DFT results

crystal & system & theory & remark & result \\
\hline
amorphous Si$_{3}$N$_{4}$ film surface with NH$_{2}$ and NH site densities of 4.3 and 4.3 nm⁻², respectively & reaction N-H* + HfCl4 → N-HfCl3* + HCl at a full inhibitor layer of benzoic acid (bound by PhCOOH + NH2* → C7H5O2* + NH3; 4.3 per nm²), less one molecule per cell,, simulation cell cross-section 1.16 nm² & r2SCAN+rVV10 & one patch of a glass that a learned potential made; the slab has a lower form & reacting Hf-N distance at the transition state 2.07 Å; reacting N-H distance at the transition state 1.96 Å; reacting Hf-Cl distance at the transition state 3.28 Å; reacting H-Cl distance at the transition state 1.33 Å \\
amorphous SiO$_{2}$ surface with an OH density of 4.1 nm⁻² & reaction O-H* + SiMe3(NHSiMe3) → O-SiMe3* + SiMe3(NH2) (first ligand exchange), periodic surface cell, 1.45 nm² & rev-vdW-DF2//r2SCAN+rVV10 & not checked against measurements; one patch of a glass that a learned potential made & adsorption energy before reaction (negative if bound) -1.06 eV; reaction energy (from the separated reactants to the separated products) -0.76 eV; reaction energy (from the separated reactants to the separated products, at the best site found) -0.81 eV; reaction energy (from the separated reactants to the adsorbed products, before desorption) -1.34 eV; desorption energy of the gaseous product 0.58 eV \\
AlCl3 adsorbed on fluorinated anatase TiO2(001), with 4.7 terminal F per nm² & coverage 0.78 per nm², intact & r2SCAN+rVV10 & not checked against measurements; the real surface's reconstruction is left out & adsorption energy (against half a free Al2Cl6 molecule) -1.25 eV \\
gas-phase dissociative electron attachment e⁻ + GeCl3(OtBu) → GeCl2(OtBu) + Cl⁻ & - & ωB97M-V//ωB97X-D3(BJ) & not checked against measurements & thermochemical threshold energy at 0 K 0.28 eV \\
the gas-phase reaction Hf(CH3O)(MeCp)2(CH3) + cyclo[OSiH2OSiH2] → Hf(OSiH2OSiH2CH3)(CH3O)(MeCp)2 & second reactant: a molecular model of a siloxane ring of two Si; surface modeled: silica & ωB97X-D3(BJ) & - & reaction entropy at 298 K and 1 bar -166.1 J/(mol K); zero-point contribution to the reaction enthalpy 6.1 kJ/mol \\
bare Mo(110) & one impact of a neutral 35 eV Ar atom, incident along the normal, on a line that passes 0.87 Å from Mo at the top and 0.84 Å from Mo 2.1 Å below the top, slab at 0 K, at the moment of the greatest force on the projectile & r2SCAN & not checked against measurements; one trajectory, not a mean & potential energy (relative to the slab at rest and the projectile far away) 19.23 eV \\
amorphous Ga-Zn oxide (Ga:Zn = 5:1) & O atom (neighbours Ga at 1.81 Å (which has 4 O), Ga at 1.82 Å (4 O); 2.23 Å from the defect) at an O vacancy (charge +1; the missing O was bonded to 3 Ga; nearest metals Ga at 1.8 Å, Ga at 1.9 Å, Ga at 2.9 Å, Zn at 3.7 Å and Ga at 3.7 Å) & r2SCAN & not checked against measurements; a learned potential made the glass; this form is never the stable one in HSE06 & isotropic ¹⁷O hyperfine coupling -124 MHz; principal ¹⁷O hyperfine value (smallest in size) -114 MHz; principal ¹⁷O hyperfine value (middle in size) -116 MHz; principal ¹⁷O hyperfine value (largest in size) -141 MHz \\
clean Ag(111) single-crystal surface & ordered monolayer of the carboxylic acid C19H38O2 (R-COOH → RCOO* + ½ H2, R = octadecyl), areal density 5.56 nm⁻², 2-molecule supercell & r2SCAN+rVV10 on rev-vdW-DF2 geometries & not checked against measurements & reaction energy per molecule (from the uncoated surface and the gas, negative if favourable) -1.98 eV; work function of the uncoated surface 4.53 eV \\